compound	symmetry	functional	remark	result
CaSb2Y2	P4/mbm	r2SCAN+rVV10	-	computed band gap with SOC 0.00 eV
Rb2AgCl7	C2/m	r2SCAN+rVV10	-	me* 0.95 m0
LaYAu2Bi4	P4mm	r2SCAN+rVV10	-	avg. Bader vol. (La) 22.9 Å³; avg. Bader vol. (Y) 16.8 Å³; avg. Bader vol. (Au) 23.9 Å³; avg. Bader vol. (Bi) 31.4 Å³
La3MgZn	Cmcm	r2SCAN	-	C11 69.8 GPa; C12 24.8 GPa; C13 10.0 GPa; C22 47.6 GPa; C23 24.4 GPa; C33 68.0 GPa
AlCa2InS5	Cmc21	r2SCAN	-	energy offset between the first and second valence bands 0.06 eV
C10H10BrO5P	P-1	r2SCAN+rVV10	-	hole mass mh at 5 degrees from [1−10] 1.9 m0; hole mass mh at 14 degrees from [110] 8.3 m0; effective mass of holes at 10° to the ab-plane normal 14 m0
AlCa6In5	Cmmm	r2SCAN	-	ε″ (interband, 0.5 eV) 3.7; ε″ (interband, 0.75 eV) 7.8; ε″ (interband, 1 eV) 12; ε″ (interband, 1.25 eV) 14; ε″ (interband, 1.5 eV) 21; ε″ (interband, 2 eV) 11
Cu5Ir	C2/m	r2SCAN	-	mean atomic volume 12 Å³ per atom
BrCl2CsEu	P4/mbm	r2SCAN+rVV10	-	ΔHf -2.5 eV atom⁻¹
Cs2Pr2Se6Zr	C2/m	HSE06	4f levels left out	computed direct band gap 2.57 eV
MgPSr3	Pm-3m	r2SCAN+rVV10	-	distance to the convex hull 105 meV atom⁻¹; E_coh 2.82 eV atom⁻¹; ρ 2.57 g/cc
Co3Er2Si5	C2/c	r2SCAN	-	G-modulus 94.4 GPa; Young's modulus 235 GPa; Poisson's ratio 0.24; ρ 7.54 g/cc; bulk modulus B 152 GPa; Ranganathan–Ostoja-Starzewski anisotropy index 0.15